DFT results

Crystal; Symmetry; Method; Result
RuIr4; I4/m; r2SCAN; "density 20.56 g/cm3; ΔE vs. competing phases 8 meV atom⁻¹; cohesive energy (E_coh) 6.99 eV/atom; DOS at the Fermi level 0.83 per eV per atom"
Zr3CdO; Cmcm; r2SCAN; "density 7.33 g/cm3; ΔE vs. competing phases 29 meV atom⁻¹; cohesive energy (E_coh) 5.42 eV/atom; DOS at the Fermi level 0.55 per eV per atom"
AlZn2Zr2; Cmmm, orthorhombic; r2SCAN; "density 6.34 g/cm3; ΔE vs. competing phases 20 meV atom⁻¹; cohesive energy (E_coh) 4.00 eV/atom; DOS at the Fermi level 0.43 per eV per atom"
Sn2InNi3; P6/mmm, hexagonal; r2SCAN; "density 8.60 g/cm3; ΔE vs. competing phases -9 meV atom⁻¹; cohesive energy (E_coh) 4.05 eV/atom; DOS at the Fermi level 0.33 per eV per atom"
HoTe; Pm-3m, cubic; r2SCAN+rVV10; "density 9.28 g/cm3; DOS at the Fermi level 0.365 per eV per atom"
SnY2Te; R-3m, rhombohedral; r2SCAN; "density 5.81 g/cm3; ΔE vs. competing phases 10 meV atom⁻¹; cohesive energy (E_coh) 4.71 eV/atom; DOS at the Fermi level 0.15 per eV per atom"
Sc3AsTe2; C2/m, monoclinic; r2SCAN+rVV10; "density 5.46 g/cm3; ΔE vs. competing phases 41 meV atom⁻¹; cohesive energy (E_coh) 4.91 eV/atom; DOS at the Fermi level 0.56 per eV per atom"
Fe17O18; P-1, triclinic; r2SCAN+U; "density 5.67 g/cm3; ΔE vs. competing phases 32 meV atom⁻¹"